Simulation summary

| Crystal | System | Functional | Remark | Result |
|---|---|---|---|---|
| [Ti(OH)4(H2O)2](aq) (distorted Oh, singlet) → [Ti(OH)4(H2O)](aq) (TBP, singlet) | balanced by liquid water | PBE0-D3(BJ)/SMD//B3LYP-D4 with no outer waters | not checked against measurements | standard ΔG at 25 °C -18.9 kJ/mol |
| L21 AlHfNi2 | r2SCAN structure | LAK + Boltzmann transport with a constant mean free path | not checked against measurements | Δρ⊥/ρ0 (orbital, averaged over three axes, Bλ = 100 T·nm) 1.2 %; Δρ⊥/ρ0 (orbital, averaged over three axes, Bλ = 1000 T·nm) 37 %; orbital magnetoresistance with field parallel to current (average of three axes, B times mean free path = 100 T nm) 0.62 %; orbital magnetoresistance with field parallel to current (average of three axes, B times mean free path = 1000 T nm) 9.7 % |
| Si-N bond breaking by H3PO4(aq) in SiCN modeled as a Si(NH2)3-N(CH3)2 cluster | 3 further explicit waters, etchant at 1 mol/L, an alternative to the lowest path found, associative path | ωB97M-V/SMD//B3LYP-D4 | this method missed its lab check; ωB97M-V's Si-N barriers are far below those from measured etch rates | overall free-energy barrier ΔG‡ (25 °C, largest climb from the reactants or any earlier minimum) 49.4 kJ/mol |
| In-Ga-Zn oxide (amorphous, 1:3:2 metal atomic ratio) | In atom (bonded to 5 O; 3.91 Å from the defect) at interstitial H (charge -1; as a hydroxyl; nearest metals Ga at 2.4 Å, Zn at 2.5 Å, In at 3.1 Å, Ga at 3.4 Å and Zn at 3.7 Å) | DFT-r2SCAN | such values missed their lab check, which had only other elements; a learned potential made the glass; it may ionize in a larger cell; metals trap two of the electrons, and in HSE06 such forms are almost never as stable as charge +1; the sign means little, as η is near 1 | quadrupole coupling constant C_Q of ¹¹⁵In 184 MHz; asymmetry parameter η of the electric field gradient tensor 0.93 |
| N on O's site in amorphous InGaZnO4 (cooled at 3 K/ps) | mean over sites | DFT-r2SCAN | a learned potential made the glass; not checked against measurements, and a related check on crystals missed | incorporation energy of ½N2 into the O vacancy (initial charge 0, final charge -1, Fermi energy at the CBM, negative if exothermic) 0.16 eV; incorporation energy of ½N2 into the O vacancy (initial charge +2, final charge -1, Fermi energy at the CBM, negative if exothermic) 0.26 eV |
| thermal ALD of Ru on Ru(0001) from Ru(Me-amd)2(CO)2, then NH3, then H2 | doses: 10 Pa for 2 s then 100 Pa for 10 s then 100 Pa for 10 s, with 5 s purges, Me-amd: N,N'-dimethylacetamidinate | a mean-field microkinetic model on rev-vdW-DF2 (worse than guessing on published processes) | this model missed its lab check; the model has no sink for the precursor's carbon, so any that stays limits growth; self-limited growth | net Ru gain per ALD cycle at a substrate temperature of 300 °C 3.4 atoms/nm²; net Ru gain per ALD cycle at a substrate temperature of 400 °C 3.5 atoms/nm² |
| gallium nitride (GaN) | germanium replacing gallium, charge +1, no free-carrier scattering, 1e20 defects/cm³ | HSE06 (partly with r²SCAN force constants) + T-matrix and Boltzmann transport | the same calculation in r2SCAN missed its lab check on dopants that give free carriers; the defect's scattering is probably a little low | average inverse phonon lifetime due to defects at 1 THz 0.0030 ns⁻¹; average inverse phonon lifetime due to defects at 1.5 THz 0.016 ns⁻¹; average inverse phonon lifetime due to defects at 2 THz 0.054 ns⁻¹; average inverse phonon lifetime due to defects at 3 THz 0.33 ns⁻¹; average inverse phonon lifetime due to defects at 4 THz 1.6 ns⁻¹; average inverse phonon lifetime due to defects at 6 THz 9.3 ns⁻¹ |
| corundum (alumina) | nitrogen replacing oxygen, charge 0, spin 1/2, about C2 symmetry | r²SCAN on HSE06 geometries | - | sum of Al atomic spin populations 0.03 electrons; sum of N atomic spin populations 0.80 electrons; sum of O atomic spin populations 0.17 electrons |